Simulation summary

Compound  Symmetry  System  Theory  Remark  Result
Al3O3N  R-3m  point defect N_{i}  DFT-HSE06  further charges may be stable  acceptor ionization energy (0/-1) 3.19 eV; trap depth Ec − Et (0/-1) 2.67 eV; trap level Et − Ev (-1/-3) 3.44 eV; trap depth Ec − Et (-1/-3) 2.41 eV
normal spinel magnesium orthotitanate  -  point defect Cl_{O}  r2SCAN with HSE06 band edges  further charges may be stable  ZPL energy for hole capture by the 0 charge state 4.11 eV; Franck-Condon shift dFC for capture of a hole by a center of charge 0 0.95 eV; mean phonon energy ħω for hole capture at q = 0 76 meV; HR factor S, lower limit (h⁺ capture, charge state 0) 12.4; classical barrier for nonradiative hole capture in charge state 0 2.62 eV; luminescence band maximum for radiative capture of a hole by the defect with charge 0 3.16 eV